DFT results

Q: What does HSE06 give for LiSb3O4Cl2 (Amm2, #38) (+3% biaxial strain parallel to (100), zero out-of-plane strain)?
A: The lowest optical phonon at the zone centre (negative if imaginary) is 35.85 cm⁻¹.

Q: What does HSE06 give for HfTiMnNi (P4mm)?
A: The formation energy is 0.02 eV per atom.

Task: estimate the PBEsol result for MgGaAsO (Pca21, #29).
Answer: hole mass (harmonic mean over directions) 2.869 m_e, shear modulus (Hill average) 34.42 GPa, Young's modulus (Hill average) 90.45 GPa, Poisson's ratio (Hill average) 0.314 and longitudinal speed of sound in a polycrystal 5.266 km/s

Task: estimate the PBEsol result for MgHfCoGa (F-43m).
Answer: volume 15.5 Å³ per atom

Task: estimate the MACE-MPA-0 (machine-learned potential) result for SnPd2Cu (Fm-3m, #225).
Answer: formation energy -0.40 eV per atom

Q: What does LDA give for Cs2HgSnTe4 (I-42m, #121)?
A: The mean electron effective mass is 0.25 electron masses.

Task: estimate the PBEsol result for ordered Cs0.5Rb0.5MgP (P4mm, #99).
Answer: static dielectric constant 11.5

Q: What does r²SCAN give for rhombohedral SrUO4?
A: The volume is 13.7 Å³ per atom.

Task: estimate the MS2 result for ZnGeN2 (R3m, #160) (remark: doubtful: it includes the strain energy of another functional's geometry).
Answer: formation energy 0.00 eV per atom

Q: What does PET-MAD-S 1.6 (machine-learned potential) give for NaAlSi (P-6m2, #187) (remark: without LO-TO splitting)?
A: The highest zone-center phonon frequency is 477 cm⁻¹.

Task: estimate the r²SCAN result for TaNbAu (P4/nmm) (on the lattice of TaNbPd).
Answer: resistivity times mean free path, ρλ (along c) 13.23 10⁻¹⁶ Ω m²

Task: estimate the r²SCAN result for MgSc2GeO6 (R3, #146).
Answer: density 4.436 g/cm³, mean distance to the nearest neighbour 1.952 Å, lattice constant a 5.170 Å, lattice constant c 13.73 Å and mean distance from the Ge site to its 6 nearest neighbours 1.917 Å

Q: What does r2SCAN+D3(BJ) give for ordered In0.5Ga0.5S0.5Te0.5 (P-3m1, #164) (-1.5% equibiaxial strain in (0001))?
A: The lowest optical phonon at the zone centre (negative if imaginary) is 19.04 cm⁻¹.

Task: estimate the PBEsol result for ordered Ba0.5Ca0.5S (R-3m, #166) (remark: without LO-TO splitting).
Answer: highest zone-center phonon frequency 245 cm⁻¹

Q: What does r²SCAN give for PdSn2 (Fm-3m, #225)?
A: The density is 8.373 g/cm³, the mean distance to the nearest neighbour is 2.808 Å, the lattice constant a is 6.485 Å and the mean distance from the Pd site to its 8 nearest neighbours is 2.808 Å.

Q: What does HISS+SOC give for 2H-BaNiO3 (-2% [0001] uniaxial strain) (remark: without LO-TO splitting)?
A: The highest zone-center phonon frequency is 711 cm⁻¹.

Q: What does PBEsol give for Na3Ta2BiO9 (P-3m1, #164) (remark: doubtful)?
A: The hole mass (harmonic mean over directions) is 1.526 m_e.

Task: estimate the LDA result for WCl3 (R-3c, #167) (remark: doubtful: a missing or small moment may come from starting with too little spin, or none; without LO-TO splitting).
Answer: highest zone-center phonon frequency 399 cm⁻¹

Q: What does r²SCAN give for CaPdAs2O6 (R3, #146)?
A: The lowest optical phonon at the zone centre (negative if imaginary) is 57.52 cm⁻¹, the mean electronic relative permittivity is 4.721 and the long-wavelength refractive index (mean over directions) is 2.173.

Q: What does AM05 give for Pb2Cd3STe4 (R3m, #160)?
A: The hole mass (harmonic mean over directions) is 1.908 m_e.

Q: What does PBEsol on HSE06 bands+SOC give for RbInS2 (R-3m, #166)?
A: The electron mobility at 300 K (mean over directions) is 166.8 cm²/(V s), the electron mobility at 300 K (in the basal plane) is 179.5 cm²/(V s) and the electron mobility at 300 K (along c) is 141.4 cm²/(V s).

Q: What does r²SCAN give for AgHI2 (I4/mcm, #140) (same cell size and shape as KHI2)?
A: The lowest optical phonon at the zone centre (negative if imaginary) is -75.31 cm⁻¹, the mean electronic relative permittivity is 4.854 and the long-wavelength refractive index (mean over directions) is 2.203.

Task: estimate the r²SCAN result for CoSi2 (I4/mcm) (at 1.5 GPa).
Answer: lattice constant a 5.421 Å, lattice constant c 4.791 Å, density 5.430 g/cm³, mean distance to the nearest neighbour 2.367 Å, shortest distance from Si to its first shell of neighbours 2.367 Å and longest distance from Si to its first shell of neighbours 2.430 Å
Experiment gives CoSi2 (cubic, Fm-3m) at ambient pressure a density of 4.95 g/cm³.

Task: estimate the r2SCAN+D3(BJ) result for C2HgN2 (I-42d) (at 1.5 GPa).
Answer: change in volume -9.270 %